DFT results

## rock-salt MgO with 8 Ca for Mg in 16 formula units, one quasi-random cell, stress-free
HSE06 on r2SCAN+rVV10 geometries results
remark: not checked against measurements
energy relative to 0.5 rock-salt MgO + 0.5 rock-salt CaO: 234.3 meV per formula unit

## B1-MgO/B1-CaO (001) superlattice, 1/1 cation-layer stacking, stress-free
r2SCAN+rVV10 results
remark: not checked against measurements
energy relative to 0.5 rock-salt MgO + 0.5 rock-salt CaO: 359.8 meV per formula unit